1. MoTeSe in P63mc, #186: HSE06 min[E_CB2(k) − E_CB1(k)] for k near the CBM (HSE06, up to 5 eV) 0.49 eV, limited electron m*_DOS (HSE06) 1.52 m0
2. ZnAlAsSe in R3m, #160: HSE06 min[E_CB2(k) − E_CB1(k)] for k near the CBM (HSE06, up to 5 eV) 0.81 eV
3. GeSe in P3m1: HSE06 min[E_CB2(k) − E_CB1(k)] for k near the CBM (HSE06, up to 5 eV) 2.71 eV, limited electron m*_DOS (HSE06) 0.74 m0
4. Zn2Si15P2S in P-4m2: HSE06 min[E_CB2(k) − E_CB1(k)] for k near the CBM (HSE06, up to 5 eV) 0.06 eV
5. HgZnBe2Te4 in I-4: HSE06 min[E_CB2(k) − E_CB1(k)] for k near the CBM (HSE06, up to 5 eV) 0.58 eV, larger of the electron and hole density-of-states effective masses (HSE06) 0.54 m0
6. KYTe2 in R-3m, #166: HSE06 min[E_CB2(k) − E_CB1(k)] for k near the CBM (HSE06, up to 5 eV) 1.88 eV
7. IrSiSe in P21/c, #14, carriers: electrons: HSE06 min[E_CB2(k) − E_CB1(k)] for k near the CBM (HSE06, up to 5 eV) 0.17 eV
8. ZrTeSe2 in Pnma, #62, carriers: both: HSE06 min[E_CB2(k) − E_CB1(k)] for k near the CBM (HSE06, up to 5 eV) 0.00 eV, HSE06 hole effective mass along the lightest direction 0.24 m0, HSE06 hole effective mass along the heaviest direction 2.14 m0, assured DOS mass md* for holes from HSE06 1.09 m0, valence band complexity factor Nv*K* from HSE06 3.1, assured hole Fermi surface complexity factor (HSE06) 3.1
9. GaAs5 in Pbam, carriers: electrons: HSE06 min[E_CB2(k) − E_CB1(k)] for k near the CBM (HSE06, up to 5 eV) 0.00 eV, limited electron m*_DOS (HSE06) 0.48 m0
10. CuGa2AsS2 in I-4m2: HSE06 min[E_CB2(k) − E_CB1(k)] for k near the CBM (HSE06, up to 5 eV) 1.70 eV, limited electron m*_DOS (HSE06) 0.16 m0
11. NaSbSe2 in Fd-3m, #227, carriers: both: HSE06 min[E_CB2(k) − E_CB1(k)] for k near the CBM (HSE06, up to 5 eV) 0.37 eV, HSE06 hole effective mass along the lightest direction 1.22 m0, HSE06 hole effective mass along the heaviest direction 1.22 m0, assured DOS mass md* for holes from HSE06 7.61 m0, valence band complexity factor Nv*K* from HSE06 15.5, assured hole Fermi surface complexity factor (HSE06) 15.5
12. BeGaAsTe in Pmn21: HSE06 min[E_CB2(k) − E_CB1(k)] for k near the CBM (HSE06, up to 5 eV) 0.00 eV